Computed values

| Formula | System | Functional | Remark | Mean energy of segregation per solute atom from its most stable position in bulk NiAl (negative if exothermic) [eV] |
|---|---|---|---|---|
| Cl at the asymmetric 52.2° grain boundary (3 -4 0)/(2 -11 10) (Σ75) in CsCl-type NiAl | lowest arrangement found, 3.25 solute atoms per nm² | RPBE | not checked against measurements; the solute changed the boundary's structure; a lower structure may exist | -5.23 |